PET-OMat-S (machine-learned potential) gives Ga₂ZnCu₃ (P4/mmm) a softest optical mode frequency at q = 0 (negative if unstable) of 76.67 1/cm.
r2SCAN predicts that ordered Cd₀.₅Hg₀.₂₅Zn₀.₂₅Se (P3m1) (remark: without LO-TO splitting) has a highest phonon wavenumber at q = 0 (without LO–TO splitting) of 220 1/cm.
LDA gives Ba2ZnCu (P4/mmm) a ΔEf of 0.03 eV/atom.
r2SCAN predicts that MgGeAs2 (Pna21) has a conduction-band effective mass of 0.40 m_e.
PBEsol predicts that ZrCaSb (P4/nmm) has a ΔEf of -0.83 eV/atom.
WC predicts that RhNi2Al3 (P-3m1) (remark: doubtful: it includes the strain energy of another functional's geometry) has a ΔEf of -0.78 eV/atom.
HSE06 gives BaAl2Cd2 (I4/mmm) a calculated electronic band gap of 0.00 eV.
r²SCAN+D3(BJ) predicts that ordered In₀.₂₅Al₀.₇₅Se (P6₃mc) (remark: without LO-TO splitting) has a highest phonon wavenumber at q = 0 (without LO–TO splitting) of 457 1/cm.
r2SCAN predicts that Na₂KPOS₃ (Cm) (at 1 GPa) (remark: without LO-TO splitting) has a highest phonon wavenumber at q = 0 (without LO–TO splitting) of 1026 1/cm.
PBEsol gives WCuAl2 (P4/mmm) (remark: without LO-TO splitting) a highest phonon wavenumber at q = 0 (without LO–TO splitting) of 375 1/cm.
PBEsol predicts that Cu₂LiPSe₄ (I4̄2m) (remark: without LO-TO splitting) has a highest phonon wavenumber at q = 0 (without LO–TO splitting) of 378 1/cm.
r2SCAN predicts that Mg₂Ba₂As₂O (P6₃/mmc) has a hole effective mass mh* harmonically averaged over directions of 0.372 m_e.